DFT results

formula, space group, system, functional, remark, result
Ni12Si7Zr2, "P-3, #147", "gallium replacing silicon (Ga_{Si}) (6-fold site), substituted fraction x = 1/14", WC, "doubtful: the average over energy may be far from the value at the Fermi level itself, and can even change the other way", average DOS within approximately ±0.4 eV of the Fermi level 0.535 states/eV per atom
NZnZr2, "R-3m, #166", "hafnium replacing zirconium (Hf_{Zr}), substituted fraction x = 1/14", rev-vdW-DF2, -, average DOS within approximately ±0.4 eV of the Fermi level 0.496 states/eV per atom
RuB (ruthenium monoboride), "Immm, #71", "iron replacing ruthenium (Fe_{Ru}), 25% Fe substitution", DFT-HSE06, -, average DOS within approximately ±0.4 eV of the Fermi level 0.265 states/eV per atom
V2Pd3, P21/m, -, DFT-HSE06, -, average DOS within approximately ±0.4 eV of the Fermi level 0.790 states/eV per atom
MoS2Se2V, "Pm, #6", "neutral vacancy on the selenium sublattice (v_{Se}) (site 1 of 4), 24 atoms/cell", DFT-r2SCAN, -, average DOS within approximately ±0.4 eV of the Fermi level 0.208 states/eV per atom; spin polarization P close to the Fermi level 11.48 %; total magnetic moment per cell 1.821 μ_B; maximum spin magnetic moment on a single atom 0.691 μ_B
Mg5Ga2 (pentamagnesium digallide), "C2/c, #15", "aluminum replacing gallium (Al_{Ga}), substituted fraction x = 1/8", AM05, -, average DOS within approximately ±0.4 eV of the Fermi level 0.336 states/eV per atom
La2Co2GeSi, P4mm, -, DFT-PBEsol, -, average DOS within approximately ±0.4 eV of the Fermi level 0.725 states/eV per atom; spin polarization P close to the Fermi level 13.25 %; maximum spin magnetic moment on a single atom 0.409 μ_B
AlRh4TiZn2, "P4/mmm, #123", "neutral vacancy on the titanium sublattice (V_{Ti}), 32 atoms/cell", DFT-r2SCAN, -, average DOS within approximately ±0.4 eV of the Fermi level 0.370 states/eV per atom
HfMoSi6Ti, "P2, #3", "vanadium replacing hafnium, substituted fraction x = 1/4", DFT-HSE06, -, average DOS within approximately ±0.4 eV of the Fermi level 0.229 states/eV per atom
Ag6Al6Ca, "C2/m, #12", "indium replacing silver (In_{Ag}) (site 3 of 3), substituted fraction x = 1/12", DFT-r2SCAN, -, average DOS within approximately ±0.4 eV of the Fermi level 0.275 states/eV per atom
Al3GaLa2Zn4, "P-4m2, #115", -, BEEF-vdW, -, average DOS within approximately ±0.4 eV of the Fermi level 0.327 states/eV per atom
Zr4Co7Ge6, Im-3m, -, HISS, -, average DOS within approximately ±0.4 eV of the Fermi level 0.476 states/eV per atom